Q: What does PET-OMAD-S+D3(BJ) (machine-learned potential) give for InGa7Se6S2 [P3m1] (at 1 GPa) (remark: without LO-TO splitting)?
A: The maximum zone-center phonon frequency (no LO-TO splitting) is 331 cm⁻¹.

Task: estimate the DFT (r2SCAN) result for Na2MoO2Se2 [C2/c] (on the lattice of Na2MoO2S2) (remark: without LO-TO splitting).
Answer: maximum zone-center phonon frequency (no LO-TO splitting) 907 cm⁻¹

Task: estimate the DFT (PBEsol) result for MoSi2-type AlAu2 (remark: without LO-TO splitting).
Answer: maximum zone-center phonon frequency (no LO-TO splitting) 201 cm⁻¹

Task: estimate the DFT (PBEsol) result for CrNY2 [R-3m] (+3% biaxial strain in the (0001) plane, other dimensions held) (remark: without LO-TO splitting).
Answer: maximum zone-center phonon frequency (no LO-TO splitting) 334 cm⁻¹